compound & functional & remark & C···C distance in the TS, breaking bond [Å] & rigid-slab imaginary frequency at the first-order saddle point, given as a positive number [cm-1] & total net Bader charge of the adsorbed species in the TS geometry [e] & zero-point vibrational energy correction to the forward reaction barrier [eV] \\
\hline
decomposition of adsorbed CCHCHCHCCHCHC to adsorbed CHCHCHC and adsorbed CCHCHC on the Rh(111) surface & rev-vdW-DF2 & - & 1.98 & 259 & -0.94 & -0.09 \\
surface reaction CCHCHCCHC_ads → CHCCHCHC_ads + C$_{ads}$ over Ir(111) & rev-vdW-DF2 & - & 2.23 & 211 & -0.83 & -0.06 \\
surface reaction CCC_ads → C2_ads + C$_{ads}$ over Mo(321) & rev-vdW-DF2 & - & 1.96 & 326 & -2.37 & -0.05 \\
decomposition of adsorbed CH$_3$C(C)CO to adsorbed CH$_3$CC and adsorbed CO on the Ru(0001) surface & rev-vdW-DF2 & - & 2.00 & 455 & -1.00 & -0.08 \\
dissociation step *CH$_2$C(C)CH$_2$ → *CH$_2$CC + *CH$_2$ on the Al-terminated (001) facet of theta-phase CuAl$_2$ & rev-vdW-DF2 & - & 2.22 & 346 & -3.20 & -0.11 \\
dissociation of adsorbed C$_2$H$_5$ into adsorbed CH$_3$ and CH$_2$ on the Si-terminated Mo$_3$Si(110) surface & rev-vdW-DF2 & - & 2.10 & 496 & -0.92 & -0.12 \\
dissociation of adsorbed CHCC into adsorbed CH and C2 on the Si-terminated TaSi$_2$(10$\bar{1}$2) surface & rev-vdW-DF2 & - & 2.00 & 438 & -3.19 & -0.07 \\
splitting of an adsorbed C$_2$H$_6$ molecule into 2 CH$_3$ adspecies on Al/Ir-terminated IrAl(110) & rev-vdW-DF2 & - & 1.98 & 678 & -0.10 & -0.07 \\
decomposition of adsorbed CHCHCHCC to adsorbed CHCHCC and adsorbed CH on the Cu(111) surface & rev-vdW-DF2 & - & 2.25 & 169 & -1.17 & -0.07 \\
dissociation of adsorbed CH$_3$CH into adsorbed CH$_3$ and CH on the Si-terminated Mo$_5$Si$_3$(110) surface & rev-vdW-DF2 & - & 2.08 & 527 & -0.98 & -0.11 \\
splitting of an adsorbed C$_2$H$_2$ molecule into 2 CH adspecies on Al/Rh-terminated RhAl(110) & rev-vdW-DF2 & - & 2.29 & 274 & -1.72 & -0.10 \\
decomposition of adsorbed CCCHCO to adsorbed CHCC and adsorbed CO on the Co(0001) surface & rev-vdW-DF2 & - & 1.68 & 228 & -1.13 & -0.05 \\
CH$_3$C(a) → CH$_3$(a) + C(a) on RuSi(110) (CsCl prototype, Ru/Si termination) & rev-vdW-DF2 & - & 2.20 & 243 & -1.15 & -0.07 \\
C2 dissociation (C2* → 2 C*) on the mixed Co/Si termination of CoSi(100) & rev-vdW-DF2 & the surface itself rearranges & 2.12 & 226 & -2.74 & -0.05 \\
the reaction CHCHCCH* → CHCHC* + CH* on Ni/Si-terminated NiSi(010) (axes b < a < c) & rev-vdW-DF2 & a much lower path may exist & 2.04 & 272 & -2.75 & -0.08 \\
decomposition of adsorbed CH$_2$CO to adsorbed CH$_2$ and adsorbed CO on the Pt(111) surface & rev-vdW-DF2 & - & 2.15 & 469 & -0.03 & -0.08 \\
CH$_3$* + CH* formation from CH$_3$CH* on the (210) plane of HfSi with a terminating Si layer (unit cell edges b < c < a) & rev-vdW-DF2 & - & 2.32 & 399 & -1.56 & -0.13 \\
the reaction cyclo[CCCHCHCH]* → CCHCHCHC* on Al-terminated Al3Ti(110) & rev-vdW-DF2 & - & 2.10 & 337 & -2.71 & -0.04 \\